Computed values

At the r2SCAN level, an O atom (bonded to 3 In and 1 Zn; 3.50 Å from the defect) at an O vacancy holding one H (charge +1; as H on metal; the missing O was bonded to 4 In; nearest metals In at 2.1 Å, In at 2.2 Å, In at 2.4 Å, In at 2.8 Å and Zn at 3.7 Å) in a-In-Zn-O (cation ratio In:Zn = 2:1) (remark: such values missed their lab check; a learned potential made the glass; the structure isn't a minimum in HSE06; the sign means little, as η is near 1) shows a nuclear quadrupole coupling constant C_Q of ¹⁷O of 1.78 MHz and an asymmetry parameter of the nuclear quadrupole interaction of 0.94.
At the r2SCAN level, an O atom (bonded to 2 In and 1 Zn; 3.08 Å from the defect) at an O vacancy holding two H (charge 0; as two H on metals; the missing O was bonded to 2 In and 1 Ga; nearest metals In at 1.8 Å, In at 2.1 Å, Ga at 2.9 Å, In at 3.2 Å and In at 3.5 Å) in amorphous indium gallium zinc oxide with an atomic ratio of In:Ga:Zn = 10:1:1 (remark: such values missed their lab check; a learned potential made the glass) shows a nuclear quadrupole coupling constant C_Q of ¹⁷O of 4.33 MHz and an asymmetry parameter of the nuclear quadrupole interaction of 0.39.
According to r2SCAN, an O atom (bonded to 1 In and 2 Ga; 3.69 Å from the defect) at interstitial H (charge -1; as a hydroxyl; nearest metals In at 2.6 Å, In at 2.8 Å, In at 2.8 Å, In at 2.8 Å and Ga at 2.8 Å) in a-In-Ga-O (cation ratio In:Ga = 2:1) (remark: such values missed their lab check; a learned potential made the glass; metals trap two of the electrons, and in HSE06 such forms are almost never as stable as charge +1; includes a lasting rearrangement of the glass) has a nuclear quadrupole coupling constant C_Q of ¹⁷O of 5.84 MHz and an asymmetry parameter of the nuclear quadrupole interaction of 0.14.
According to r2SCAN, an O atom (bonded to 4 In; 3.18 Å from the defect) at an O vacancy (charge +2; the missing O was bonded to 1 In and 2 Zn; nearest metals In at 2.2 Å, Zn at 2.3 Å, Zn at 2.5 Å, In at 3.2 Å and In at 3.7 Å) in a-In-Zn-O (cation ratio In:Zn = 5:1) (remark: such values missed their lab check; a learned potential made the glass) has a nuclear quadrupole coupling constant C_Q of ¹⁷O of -2.15 MHz and an asymmetry parameter of the nuclear quadrupole interaction of 0.47.